Computed values

## FeHf2Ru (space group P4/mmm, No. 123)
DFT-r2SCAN results
L*: 75
CIELAB a*: 0.00
CIELAB yellow-blue coordinate b*: -3
CIE 1976 a,b chroma: 3

## In2IrPd (space group P4/mmm, No. 123)
DFT-r2SCAN results
L*: 71
CIELAB a*: 6
CIELAB yellow-blue coordinate b*: 2
CIE 1976 a,b chroma: 6